Simulation summary

crystal; symmetry; system; method; remark; result
Si-I; -; chlorine in an interstitial position next to a substitutional selenium impurity, charge 0, spin 1/2, about Cs symmetry, nucleus: Se with 3 Si at 2.41 to 2.47 Å and 1 Cl at 2.69 Å, part of the defect, 2.46 Å from the atom with the most spin; HSE; "probably depends on the cell's size; sensitive to the k-mesh; the isotropic part lacks core polarization; in a test radical the isotropic part was over 25% off the all-electron value"; "principal value of A(⁷⁷Se) with the smallest absolute value 399 MHz; principal Se-77 HFCC of intermediate magnitude 401 MHz; principal ⁷⁷Se hyperfine coupling constant (largest in magnitude) 476 MHz"
single Al adatom on Cu(111) with both in-plane lattice constants reduced by 1.5%; -; -; r²SCAN+rVV10; -; "closest Cu separation at the energetically most favourable adsorption site 2.41 Å; adatom z coordinate at its ground-state site, with the clean surface's topmost atom at z = 0 1.90 Å; Bader charge at the most stable site 0.89 e; absolute Hirshfeld spin moment of the adatom at its most stable site 0.00 μ_B; hcp−fcc hollow-site energy difference 0.028 eV"
wurtzite GaN; P6₃mc, No. 186; bismuth substitutional on gallium, charge state +2, free-carrier scattering neglected, defect concentration 1 × 10²⁰ cm⁻³, T = 300 K, RTA; PBEsol (partly with r²SCAN force constants) + T-matrix and Boltzmann transport; "the same calculation in r2SCAN missed its lab check on dopants that give free carriers; the defect's scattering is probably a little low; from a small supercell, whose images affect the defect strongly"; "cut-off frequency below which phonon modes account for 50% of the lattice heat conduction 2.0 THz; phonon MFP at 50% thermal conductivity accumulation 330 nm"
monoclinic HfO2; P21/c; In on Hf's site next to Ta on Hf's site, charge -1, spin 1/2, about C1 symmetry, nucleus: O with 1 Ta at 2.02 Å and 2 Hf at 2.07 to 2.12 Å, 2.02 Å from the atom with the most spin; DD-PBE0 on HSE06 geometries; -; "isotropic part of the ¹⁷O hyperfine tensor 3.96 MHz; axial component of the ¹⁷O hyperfine tensor, (A∥ − A_iso)/2 -2.92 MHz; ¹⁷O quadrupole coupling constant -1.55 MHz; site spin magnetisation (Voronoi-cell integration) 0.029 electrons"
Ge(100)-(2×1), with one OH and one H on each dimer, and every OH on the same side of the row; -; etch step (*Ge)2(*GeH)Ge(OH) + H2O(g) + H2O(g) → (*Ge)(*GeH)Ge(OH)2 + *GeH + H2O(g) (H2O breaking the Ge-Ge back bond, with a second H2O as the proton's relay), at the Ge that starts bonded to O at 1.80, Ge at 2.44, Ge at 2.45 and Ge at 2.52 Å, whose 2.45 Å bond breaks, 1.28 nm² cell; transition-state theory on r²SCAN+rVV10; this method missed its lab check on barriers; "log10 of the forward rate constant (s⁻¹) at 25 °C, starting from the adsorbed reactant -18.4; log10 of the forward rate constant (s⁻¹) at 250 °C, starting from the adsorbed reactant -5.6; log10 of the forward rate constant (s⁻¹) at 600 °C, starting from the adsorbed reactant 1.2"
alpha-Al2O3; R-3c; Zn on Al's site next to interstitial H, charge -1, spin 1/2, about C3 symmetry, nucleus: Al with 6 O at 1.86 to 1.98 Å, 2.79 Å from the atom with the most spin, mean of 6 alike; DD-PBE0 on HSE06 geometries; this charge is never the stable one; "²⁷Al CQ -3.93 MHz; site spin magnetisation (Voronoi-cell integration) -0.001 electrons"
hydroxylated (010) surface of β-Ga₂O₃ with terminal and bridging OH densities of 5.8 and 5.8 nm⁻², respectively; -; reaction O-H* + ZrCp(NMe2)3 → O-Zr(C5H5)(NMe2)2* + HNMe2 (first ligand exchange), 1.37 nm² slab cell; ωB97M-V//r²SCAN+rVV10; "r2SCAN+rVV10 missed its lab check on barriers; a barrierless path may exist; a lower path may exist"; "surface reaction barrier from the adsorbed reactant, E_act 0.31 eV; ETS relative to separated reactants -0.96 eV; activation energy of the reverse reaction starting from the adsorbed products 0.81 eV"
α-cristobalite SiO2(101) with 4.9 single silanols per nm²; -; "reaction Mg-O-H* + AlMe3 → Mg-O-AlMe2* + CH4 (next cycle's ligand exchange; following O-H* + MgCp2 → O-Mg(C5H5)* + CpH and then O-Mg(C5H5)* + H2O → O-Mg(OH)* + CpH; the grafted Mg is bonded to two O and one OH of the surface), 1.63 nm² cell"; transition-state theory on RPBE//r²SCAN+rVV10; "r2SCAN+rVV10 missed its lab check on barriers; other bonds change too; the reference surface relaxed to a lower form; the starting fragment isn't quite the equation's; the surface rearranged as it relaxed"; "log_10 k(100 °C) for barrier crossing by the adsorbed reactant (k in s⁻¹) -0.6; log_10 k(200 °C) for barrier crossing by the adsorbed reactant (k in s⁻¹) 2.2; log_10 k(300 °C) for barrier crossing by the adsorbed reactant (k in s⁻¹) 4.1; log_10 k(400 °C) for barrier crossing by the adsorbed reactant (k in s⁻¹) 5.4"
GaSb; F4̄3m, No. 216; (111)[112̄] shear superimposed on a constant hydrostatic tensile stress of 2 GPa, other stress components relaxed, stress and strain relative to the hydrostatic state; r²SCAN; -; "Ga-Sb bond length (most elongated bond of this type) under a shear strain of 0% 2.694 Å; Ga-Sb bond length (most elongated bond of this type) under a shear strain of 1.4% 2.694 Å; Ga-Sb bond length (most elongated bond of this type) under a shear strain of 3.5% 2.696 Å; Ga-Sb bond length (most elongated bond of this type) under a shear strain of 7% 2.700 Å; Ga-Sb bond length (most elongated bond of this type) under a shear strain of 10.5% 2.707 Å; Ga-Sb bond length (most elongated bond of this type) under a shear strain of 14% 2.716 Å"
Pt(acac)2 + BCl₃ → Pt(acac)Cl + BCl₂OC(CH₃)(CHC(CH₃)(O)) (gas phase); -; acac: acetylacetonate; ωB97M-V//ωB97X-D3(BJ); not checked against measurements; singlet TS enthalpy at 298 K with respect to the isolated reactants (step 1 of 2) 19.3 kJ mol⁻¹
tetragonal (P42/nmc) HfO2 with Sr on 6.25% of the cation sites and compensating vacancies on 3.12% of the O sites; -; clamped to the polar phase's (111) plane at +2% biaxial strain, in its own lowest orientation, one quasi-random Hf30Sr2O62 cell; r²SCAN+rVV10; the tetragonal cell is distorted, and is tetragonal only on average; mean bond length around Sr 2.481 Å
wurtzite ZnO; P6₃mc, No. 186; hydrogen in an interstitial position next to a nitrogen substitutional on oxygen, overall spin moment 1 μB when the defect charge is +1, 0 μB when it is 0, metastable arrangement when it is 0; r²SCAN; "one charge would lose its carrier to a band; such energies were too low in their lab check"; "photon energy of vertical emission on electron capture at charge +1, if radiative 1.01 eV; vertical hole photoionization energy of the defect in charge state +1 0.24 eV"
C; Fd3̄m, No. 227; substitutional beryllium impurity, charge +1, spin 3/2, about Td symmetry, nucleus: C with 4 C at 1.51 to 1.55 Å, 2.53 Å from the atom with the most spin, mean of 12 alike; r²SCAN on HSE06 geometries; -; site spin magnetisation (Voronoi-cell integration) 0.024 electrons
gaseous RuHCl2; -; name: dichlorohydridoruthenium; binary-encounter-Bethe (BEB) theory on G0W0 levels//ωB97X-D3(BJ); not checked against measurements; "total ionisation cross section σ_ion for 100 eV electrons 12.4 Å²; total ionisation cross section σ_ion for 200 eV electrons 9.79 Å²; total ionisation cross section σ_ion for 500 eV electrons 5.73 Å²; total ionisation cross section σ_ion for 1000 eV electrons 3.47 Å²"
hafnon (HfSiO₄); -; vacant oxygen site next to a lanthanum substitutional on hafnium, charge 0, spin 1/2, about Cs symmetry, nucleus: Hf with 7 O at 2.04 to 2.25 Å, 3.16 Å from the atom with the most spin; r²SCAN on HSE06 geometries; "this charge is never the stable one; the isotropic part lacks core polarization"; "¹⁷⁷Hf Fermi contact hyperfine interaction -6.84 MHz; ¹⁷⁷Hf anisotropic hyperfine parameter b (A∥ = a + 2b) 1.98 MHz"
reaction TiBr4* → TiBr3* + Br* on Al-terminated γ-TiAl(110) precovered with 17.5 Al per nm²; -; simulation cell of 1.37 nm² in the surface plane; r²SCAN+rVV10//rev-vdW-DF2; "the same calculation in rev-vdW-DF2 missed its lab check on clean surfaces' barriers; the energy of spin polarization is rev-vdW-DF2's; the slab's lower magnetic state isn't used"; "forward barrier Ea,fwd, referenced to the adsorbed reactant 0.19 eV; TS energy vs. gas-phase reactant -1.74 eV; transition-state destabilisation relative to the clean surface, both energies referenced to the gas (positive = less stable) 0.38 eV"
a-In₂O₃; -; "O atom (neighbours In at 2.12 Å (which has 6 O), In at 2.14 Å (3 O), In at 2.15 Å (6 O); 2.67 Å from the defect) at an O vacancy holding two H (charge 0; as two H on metals; the missing O was bonded to 3 In; nearest metals In at 2.2 Å, In at 2.3 Å, In at 2.4 Å, In at 3.2 Å and In at 3.2 Å)"; r²SCAN; "not checked against measurements; a learned potential made the glass; with the core hole its sign may differ"; "O 1s BE shift (initial state only) vs. mean O BE of the defect-free film -0.16 eV; initial-state O 1s core-level binding energy shift relative to the same atom in the defect-free structure -0.53 eV"
AlN in the flat-layer P6_3/mmc-type hexagonal structure (planarity imposed), with Zn on 8.33% and Sn on 8.33% of cation sites; -; fully relaxed Al₄₀Zn₄Sn₄N₄₈ supercell, one special quasi-random structure; HSE06 on r²SCAN+rVV10 geometries; this method missed its lab check; calculated band-gap energy (counting any defect levels) 3.33 eV
extra Sr atom in porous OSG (SiCOH) with CH3:Si = 2:3; -; charge state +2, averaged over the lowest-energy site in each cell; r²SCAN; "this method missed its lab check; the glass is a bond-switching model"; shortest interatomic distance from Sr 2.55 Å
zinc blende CdS; -; bismuth substitutional on cadmium; DD-RSH-CAM; spin-orbit coupling matters here, and is left out; "(2+/+) level relative to the valence band maximum 0.36 eV; (2+/+) level's depth below the conduction band minimum 2.32 eV"
an SnS-type monolayer of PbGeS2 (Ge and S above, Pb and S below); -; uniform polarization reversal at fixed lattice; LDA; not checked against measurements; E_barrier (polarization switching) 69.80 meV per 4-atom cell
NO_Se in free-standing monolayer 1T-PtSe₂; -; -; r²SCAN+rVV10; -; lowest-energy charge state for a mid-gap Fermi level 0.00 e
wz-Al₀.₆₇Sc₀.₃₃N:Ca,Hf with 4.17% Ca and 4.17% Hf as percentages of all cation sites; -; fully relaxed Al₂₈Sc₁₆Hf₂Ca₂N₄₈ supercell, one special quasi-random structure; r²SCAN+rVV10; this method missed its lab check; "basal-plane high-frequency permittivity ε∞,11, 3 ∥ c 5.13; high-frequency dielectric constant parallel to the c axis 5.38"
reconstructed hydroxylated tetragonal SrTiO₃(001), SrO-terminated, with OH bridging two Sr and lattice OH, after replacing 3.3 OH per nm² by Cl; -; lateral cell area of 1.21 nm²; r²SCAN+rVV10; -; "mean net atomic charge (Bader) before modification, surface Sr that gains 1 added Cl neighbors 1.63 e; average Bader charge on surface Sr atoms with 1 added Cl, after surface modification 1.63 e; mean Sr–O back-bond length before modification, for back bonds that stay intact, surface Sr bonded to 1 of the added Cl 2.613 Å; mean bond distance from surface Sr carrying 1 added Cl to its back-bonded O neighbors, intact bonds, after modification 2.617 Å"
V_O defect in the interface region of GeO₂ on Ge(110); -; d = 5.2 Å from interface 1 into a-GeO₂, local coordination 2 × Ge; HSE; "one site in one model; a charge may be bound only by the small cell"; "total spin magnetic moment (q = -2) 0.00 μ_B; shortest distance between Ge atoms on opposite sides of the vacancy, charge state -2 2.53 Å"
MgAl₂O₄ (amorphous); -; one N2 molecule, at one cell's bottleneck, in a ring of 3 Al, 2 Mg and 5 O atoms, centred 1.63 Å from the nearest atom of the undisturbed glass, closest contact N to O 2.28 Å; rev-vdW-DF2 on r²SCAN+rVV10 geometries; "not checked against measurements; a learned potential made the glass; bonds of the glass change; a lower path may be missing; the gas is partly an ion, which semilocal DFT favours"; activation energy for diffusion, from the most stable site to the top of the easiest path through the glass 3.02 eV
amorphous Ga-Zn-O with Ga:Zn = 1:1; -; "Zn atom (bonded to 4 O; 3.50 Å from the defect) at interstitial H (charge +1; as a hydroxyl; nearest metals Ga at 2.4 Å, Zn at 2.5 Å, Ga at 2.6 Å, Zn at 3.1 Å and Zn at 3.1 Å)"; LAK on r²SCAN geometries; "such values missed their lab check; a learned potential made the glass; includes a lasting rearrangement of the glass; the sign means little, as η is near 1"; zinc-67 quadrupolar coupling C_Q -19.4 MHz
H-covered AlN(0001); -; reaction AlCH3(g) + H* → AlH(CH3)* (insertion in a surface bond) at a surface Al atom, H on three top atoms in four, 1.00 nm² cell; r²SCAN+rVV10; -; "ZPE contribution to the surface reaction barrier Ea, referenced to the adsorbed reactant -0.06 eV; ZPE(TS) − ZPE(separated reactants) 0.07 eV; ZPE(adsorbed state before reaction) − ZPE(separated reactants) 0.13 eV; ZPE correction to the reaction energy, separated reactants → product 0.09 eV"
TiCl₄(g) + 8 SiH₃Cl(g) → TiSi₂(s) + 6 SiH₂Cl₂(g) + 6 H₂(g); -; -; ωB97M(2) with measured sublimation enthalpies and rev-vdW-DF2's formation energy of the solid; the same calculation in ωB97M-V missed its lab check; ΔHr at 298 K -1.40 eV
c-BN; -; strontium substitutional on boron; HSE; "not converged with the cell's size; the host's gap may be too narrow; not checked against measurements"; "(0/−) level relative to the valence band maximum 1.96 eV; (0/−) level's depth below the conduction band minimum 3.83 eV"
amorphous In-Ga-Zn-O (In:Ga:Zn = 2:3:1); -; O atom (bonded to 2 Ga and 1 Zn at 1.79 to 1.95 Å), no defects, quench #8; r²SCAN; "such values missed their lab check; a learned potential made the glass"; "nuclear quadrupole coupling constant C_Q of ¹⁷O 4.92 MHz; EFG asymmetry parameter η 0.62"
CH2NH adsorbed on Al/Cu-terminated η2-CuAl(001) (axes b < c < a); -; -; rev-vdW-DF2; this method missed its lab check; "adsorption energy E_ads (negative = bound) -2.18 eV; formation energy relative to CH₄(g), NH₃(g) and H₂(g) 0.22 eV"